DFT results

PET-MAD-S 1.6 (machine-learned potential) gives NaIn2GaI4 (P2/m) a min. optical phonon freq. at Γ (imag. as negative) of 20.92 cm-1.
PBE0 predicts that SrCa3Se8 (P2) (remark: doubtful: it includes the strain energy of another functional's geometry) has a mixing enthalpy with respect to C2/c SrSe2 and C2/c CaSe2 of 3.864 meV atom⁻¹.
PET-MAD-S 1.6 (machine-learned potential) gives RbBrCl2 (R-3m) an atomic volume of 30.9 Å³ per atom.
r2SCAN meta-GGA gives CdSiF6 (R-3) (+2% biaxial strain in the (10-10) plane) a strain energy Es of 2.064 meV atom⁻¹ and an average in-plane stress (σxx + σyy)/2 (tensile > 0) of 1.327 GPa.
HSE06 hybrid DFT predicts that zirconium zinc carbide (Zr3ZnC) (Pm-3m) has a bulk elastic modulus of 141 GPa.
MACE-MPA-0 (machine-learned potential) predicts that strontium tellurate (R-3m) (remark: without LO-TO splitting) has an ω_max(Γ) of 718 cm-1.
DFT (PBEsol) gives Na2InPS4 (I-42m) a formation energy from the elements of -0.68 eV atom⁻¹.
rVV10 gives cadmium tin iodide (CdSn2I6) (C2/m) (+0.5% [100] uniaxial strain) a strain energy Es of 0.034 meV atom⁻¹ and an axial stress under uniaxial loading (tensile positive) of 0.067 GPa.